- wurtzite ZnO (P63mc), Ag on Zn's site next to a vacancy of O, charge 0, spin 1/2, about Cs symmetry: r2SCAN on HSE06 geometries (remark: this charge is never the stable one) net spin on all the Ag atoms 0.17 electrons, net spin on all the O atoms 0.43 electrons, net spin on all the Zn atoms 0.40 electrons